First-principles data

With rev-vdW-DF2, we obtain for an adlayer of TiCp on Al-terminated Al3Ti(110) (in-plane cell area 1.87 nm²) (remark: not checked against measurements) a mean formation energy per adsorbate (0.5 per nm², against Ti(s), CH4(g) and H2(g)) of 3.93 eV, a mean formation energy per adsorbate (1.1 per nm², against Ti(s), CH4(g) and H2(g)) of 3.91 eV, a mean formation energy per adsorbate (2.1 per nm², against Ti(s), CH4(g) and H2(g)) of 3.91 eV, a mean formation energy per adsorbate (2.7 per nm², against Ti(s), CH4(g) and H2(g)) of 4.00 eV and a mean formation energy per adsorbate (3.2 per nm², against Ti(s), CH4(g) and H2(g)) of 4.05 eV. With RPBE//rev-vdW-DF2, we obtain for O adlayer on the Si-terminated TaSi2(10-12) surface (in-plane cell area 1.53 nm²) (remark: not checked against measurements; the surface itself rearranges) a mean formation energy per adsorbate (13.8 per nm², against O2(g)) of -3.30 eV and a mean formation energy per adsorbate (15.7 per nm², against O2(g)) of -3.26 eV. Calculations on Al(CH3)* on Ru(10-15) (in-plane cell area 1.35 nm²) with optB88-vdW//rev-vdW-DF2 (remark: not checked against measurements) yield a mean formation energy per adsorbate (0.7 per nm², against Al(s), CH4(g) and H2(g)) of -1.75 eV, a mean formation energy per adsorbate (3.0 per nm², against Al(s), CH4(g) and H2(g)) of -1.63 eV, a mean formation energy per adsorbate (4.4 per nm², against Al(s), CH4(g) and H2(g)) of -1.58 eV, a mean formation energy per adsorbate (8.9 per nm², against Al(s), CH4(g) and H2(g)) of -1.24 eV and a mean formation energy per adsorbate (11.8 per nm², against Al(s), CH4(g) and H2(g)) of -0.93 eV. With RPBE//rev-vdW-DF2, we obtain for an overlayer of I atoms on hexagonal MoSi2(10-11) (Si termination) (in-plane cell area 1.07 nm²) (remark: not checked against measurements; the surface itself rearranges) a mean formation energy per adsorbate (0.9 per nm², against I2(g)) of -1.04 eV, a mean formation energy per adsorbate (1.9 per nm², against I2(g)) of -0.94 eV, a mean formation energy per adsorbate (2.8 per nm², against I2(g)) of -0.91 eV, a mean formation energy per adsorbate (3.7 per nm², against I2(g)) of -0.88 eV, a mean formation energy per adsorbate (4.7 per nm², against I2(g)) of -0.84 eV and a mean formation energy per adsorbate (6.6 per nm², against I2(g)) of -0.70 eV.